C8H12Ag2N4O6S (C2/c)
functional: r2SCAN+rVV10
electrons per atom (filled shells, N 2p): 3.2
band centre from the valence band top (filled shells, N 2p): -5.43 eV
electrons per atom (filled shells, H 1s): 0.5
band centre from the valence band top (filled shells, H 1s): -6.92 eV
electrons per atom (filled shells, S 3p): 1.2
band centre from the valence band top (filled shells, S 3p): -6.60 eV

Sr2GaUO6 (P2_1/c)
functional: r2SCAN+U
electrons per atom (filled shells, Ga 4s): 0.6
band centre from the valence band top (filled shells, Ga 4s): -6.80 eV
electrons per atom (filled shells, Ga 4p): 0.8
band centre from the valence band top (filled shells, Ga 4p): -4.44 eV
electrons per atom (filled shells, U 6d): 1.7
band centre from the valence band top (filled shells, U 6d): -3.92 eV

RbSb(CO3)2 (C2/c)
functional: DFT-r2SCAN
electrons per atom (filled shells, C 2p): 1.4
band centre from the valence band top (filled shells, C 2p): -5.71 eV
electrons per atom (filled shells, O 2p): 4.8
band centre from the valence band top (filled shells, O 2p): -3.10 eV

Pb2HfO6 (P4_2/mnm)
functional: DFT-r2SCAN
electrons per atom (filled shells, Pb 6s): 0.9
band centre from the valence band top (filled shells, Pb 6s): -6.95 eV
electrons per atom (filled shells, Pb 6p): 0.8
band centre from the valence band top (filled shells, Pb 6p): -3.42 eV
electrons per atom (filled shells, Hf 5d): 1.6
band centre from the valence band top (filled shells, Hf 5d): -2.92 eV

C26H38Ge2N4 (P-1)
functional: r2SCAN+rVV10
electrons per atom (filled shells, N 2p): 3.6
band centre from the valence band top (filled shells, N 2p): -4.97 eV
electrons per atom (filled shells, H 1s): 0.7
band centre from the valence band top (filled shells, H 1s): -5.76 eV
electrons per atom (filled shells, Ge 4s): 1.6
band centre from the valence band top (filled shells, Ge 4s): -5.60 eV

Co2PdPtGe2 (P4mm)
functional: DFT-r2SCAN
electrons per atom (filled shells, Ge 4s): 1.4
band centre from the Fermi level (filled shells, Ge 4s): -9.93 eV
electrons per atom (filled shells, Ge 4p): 2.9
band centre from the Fermi level (filled shells, Ge 4p): -4.65 eV

Ba2InReO6 (Fm-3m)
functional: DFT-r2SCAN
electrons per atom (filled shells, Re 5d): 4.3
band centre from the Fermi level (filled shells, Re 5d): -4.84 eV
electrons per atom (filled shells, O 2p): 5.0
band centre from the Fermi level (filled shells, O 2p): -4.33 eV

Ba3In2Si2 (Immm)
functional: DFT-r2SCAN
electrons per atom (filled shells, Ba 5p): 6.0
band centre from the Fermi level (filled shells, Ba 5p): -13.99 eV
electrons per atom (filled shells, In 5s): 1.2
band centre from the Fermi level (filled shells, In 5s): -5.85 eV
electrons per atom (filled shells, In 5p): 2.5
band centre from the Fermi level (filled shells, In 5p): -2.46 eV

La2AgAl2 (C2/m)
functional: DFT-r2SCAN
electrons per atom (filled shells, Al 3p): 2.3
band centre from the Fermi level (filled shells, Al 3p): -1.65 eV

Y2Ni5Zn12 (R-3m)
functional: DFT-r2SCAN
electrons per atom (filled shells, Y 4d): 2.7
band centre from the Fermi level (filled shells, Y 4d): -2.36 eV
electrons per atom (filled shells, Ni 3d): 9.0
band centre from the Fermi level (filled shells, Ni 3d): -1.74 eV
electrons per atom (filled shells, Zn 3d): 10
band centre from the Fermi level (filled shells, Zn 3d): -7.56 eV

AgAu8Ga6 (R-3)
functional: DFT-r2SCAN
electrons per atom (filled shells, Ag 4d): 9.8
band centre from the Fermi level (filled shells, Ag 4d): -4.86 eV
electrons per atom (filled shells, Au 5d): 9.6
band centre from the Fermi level (filled shells, Au 5d): -5.05 eV
electrons per atom (filled shells, Ga 4s): 1.4
band centre from the Fermi level (filled shells, Ga 4s): -6.47 eV

CaLaSn (I4/mmm)
functional: DFT-r2SCAN
electrons per atom (filled shells, La 5d): 2.0
band centre from the Fermi level (filled shells, La 5d): -1.40 eV
electrons per atom (filled shells, La 4f): 0.1
band centre from the Fermi level (filled shells, La 4f): -1.01 eV
electrons per atom (filled shells, Sn 5s): 1.5
band centre from the Fermi level (filled shells, Sn 5s): -6.86 eV

LiMn2(PO4)2·2H2O (P1)
functional: r2SCAN+U
electrons per atom (filled shells, Mn 3d): 5.0
band centre from the valence band top (filled shells, Mn 3d): -3.22 eV
electrons per atom (filled shells, H 1s): 0.4
band centre from the valence band top (filled shells, H 1s): -8.70 eV
electrons per atom (filled shells, P 3p): 1.0
band centre from the valence band top (filled shells, P 3p): -6.38 eV

AgAu4Zn2Si (R-3m)
functional: DFT-r2SCAN
electrons per atom (filled shells, Ag 4d): 9.9
band centre from the Fermi level (filled shells, Ag 4d): -5.26 eV
electrons per atom (filled shells, Au 5d): 9.7
band centre from the Fermi level (filled shells, Au 5d): -5.16 eV
electrons per atom (filled shells, Zn 3d): 10
band centre from the Fermi level (filled shells, Zn 3d): -7.93 eV

Ba3NiRuIrO9 (P-3m1)
functional: r2SCAN+U
electrons per atom (filled shells, Ba 5p): 5.9
band centre from the Fermi level (filled shells, Ba 5p): -12.05 eV
electrons per atom (filled shells, Ni 3d): 8.1
band centre from the Fermi level (filled shells, Ni 3d): -4.34 eV
electrons per atom (filled shells, Ru 4d): 5.6
band centre from the Fermi level (filled shells, Ru 4d): -5.04 eV

AsSe2 (P2_1)
functional: r2SCAN+rVV10
electrons per atom (filled shells, As 4s): 1.8
band centre from the valence band top (filled shells, As 4s): -10.24 eV
electrons per atom (filled shells, As 4p): 2.8
electrons per atom (filled shells, Se 4p): 4.2
band centre from the valence band top (filled shells, Se 4p): -2.60 eV

CuGa (Pnma)
functional: DFT-r2SCAN
electrons per atom (filled shells, Cu 3d): 9.7
band centre from the Fermi level (filled shells, Cu 3d): -3.59 eV
electrons per atom (filled shells, Ga 4s): 1.2
band centre from the Fermi level (filled shells, Ga 4s): -6.40 eV
electrons per atom (filled shells, Ga 4p): 2.3
band centre from the Fermi level (filled shells, Ga 4p): -4.04 eV

BaAg2SeS (I4cm)
functional: r2SCAN+rVV10
electrons per atom (filled shells, S 3p): 5.1
band centre from the valence band top (filled shells, S 3p): -2.58 eV

BaCaAu2Ge2 (P-3m1)
functional: DFT-r2SCAN
electrons per atom (filled shells, Ba 5p): 6.0
band centre from the Fermi level (filled shells, Ba 5p): -13.69 eV
electrons per atom (filled shells, Au 5d): 9.7
band centre from the Fermi level (filled shells, Au 5d): -4.76 eV
electrons per atom (filled shells, Ge 4s): 1.7
band centre from the Fermi level (filled shells, Ge 4s): -8.36 eV

Hf3Zr3NiSn2 (P-62m)
functional: DFT-r2SCAN
electrons per atom (filled shells, Hf 5d): 3.0
band centre from the Fermi level (filled shells, Hf 5d): -1.68 eV
electrons per atom (filled shells, Zr 4d): 3.1
band centre from the Fermi level (filled shells, Zr 4d): -1.47 eV
electrons per atom (filled shells, Ni 3d): 8.7
band centre from the Fermi level (filled shells, Ni 3d): -2.68 eV

Pd6PtBi (P4/mmm)
functional: DFT-r2SCAN
electrons per atom (filled shells, Pd 4d): 9.3
band centre from the Fermi level (filled shells, Pd 4d): -2.51 eV
electrons per atom (filled shells, Pt 5d): 9.0
band centre from the Fermi level (filled shells, Pt 5d): -2.49 eV
electrons per atom (filled shells, Bi 6s): 1.7
band centre from the Fermi level (filled shells, Bi 6s): -11.46 eV

Li2MnV(PO4)2F2 (P-1)
functional: r2SCAN+U
electrons per atom (filled shells, O 2p): 5.1
band centre from the valence band top (filled shells, O 2p): -4.46 eV
electrons per atom (filled shells, F 2p): 5.7
band centre from the valence band top (filled shells, F 2p): -5.38 eV

Co5Pt (Amm2)
functional: DFT-r2SCAN
electrons per atom (filled shells, Co 3d): 7.7
band centre from the Fermi level (filled shells, Co 3d): -2.72 eV
electrons per atom (filled shells, Pt 5d): 9.0
band centre from the Fermi level (filled shells, Pt 5d): -4.32 eV

C5H9Br3O2 (P21/m)
functional: r2SCAN+rVV10
electrons per atom (filled shells, Br 4p): 5.0
band centre from the valence band top (filled shells, Br 4p): -2.65 eV

TiTa2 (P4_2/mnm)
functional: DFT-r2SCAN
electrons per atom (filled shells, Ti 3d): 2.9
band centre from the Fermi level (filled shells, Ti 3d): -1.13 eV
electrons per atom (filled shells, Ta 5d): 4.1
band centre from the Fermi level (filled shells, Ta 5d): -1.50 eV

LiNiScF6 (P42nm)
functional: r2SCAN+U
electrons per atom (filled shells, Ni 3d): 8.1
band centre from the valence band top (filled shells, Ni 3d): -1.37 eV
electrons per atom (filled shells, Sc 3d): 1.0
band centre from the valence band top (filled shells, Sc 3d): -3.37 eV
electrons per atom (filled shells, F 2p): 5.7
band centre from the valence band top (filled shells, F 2p): -2.72 eV

NaTa(AsO4)2 (C2/m)
functional: DFT-r2SCAN
electrons per atom (filled shells, O 2p): 4.9
band centre from the valence band top (filled shells, O 2p): -2.94 eV

Nb6MoRh (I4/mmm)
functional: DFT-r2SCAN
electrons per atom (filled shells, Nb 4d): 4.2
band centre from the Fermi level (filled shells, Nb 4d): -2.09 eV
electrons per atom (filled shells, Mo 4d): 5.3
band centre from the Fermi level (filled shells, Mo 4d): -2.12 eV
electrons per atom (filled shells, Rh 4d): 8.1
band centre from the Fermi level (filled shells, Rh 4d): -3.44 eV

Y2Sc5 (C2/m)
functional: DFT-r2SCAN
electrons per atom (filled shells, Y 4d): 2.3
band centre from the Fermi level (filled shells, Y 4d): -0.98 eV
electrons per atom (filled shells, Sc 3d): 1.7
band centre from the Fermi level (filled shells, Sc 3d): -0.85 eV

Rb2NaFeOF5 (I4mm)
functional: r2SCAN+U
electrons per atom (filled shells, Rb 4p): 6.0
band centre from the valence band top (filled shells, Rb 4p): -7.64 eV
electrons per atom (filled shells, Fe 3d): 5.6
band centre from the valence band top (filled shells, Fe 3d): -4.62 eV
electrons per atom (filled shells, O 2p): 4.8
band centre from the valence band top (filled shells, O 2p): -1.08 eV

BaCu2Ge2 (P4/nmm)
functional: DFT-r2SCAN
electrons per atom (filled shells, Ge 4p): 3.4
band centre from the Fermi level (filled shells, Ge 4p): -2.50 eV

Ta2Te (C2/m)
functional: DFT-r2SCAN
electrons per atom (filled shells, Ta 5d): 4.1
band centre from the Fermi level (filled shells, Ta 5d): -2.44 eV
electrons per atom (filled shells, Te 5s): 1.7
band centre from the Fermi level (filled shells, Te 5s): -12.92 eV
electrons per atom (filled shells, Te 5p): 4.1
band centre from the Fermi level (filled shells, Te 5p): -4.86 eV